At the LAK on r²SCAN geometries level, an O atom (bonded to 2 In and 1 Ga; to 2 In and 2 Ga without the defect; 3.62 Å from the defect) at interstitial H (charge -1; as a hydroxyl; nearest metals Ga at 2.3 Å, In at 2.3 Å, In at 2.6 Å, In at 2.9 Å and Ga at 2.9 Å) in amorphous indium gallium zinc oxide with an atomic ratio of In:Ga:Zn = 3:2:1 (remark: such values missed their lab check; a learned potential made the glass; it may ionize in a larger cell; metals trap two of the electrons, and in HSE06 such forms are almost never as stable as charge +1) shows a NQCC C_Q for ¹⁷O of 2.49 MHz.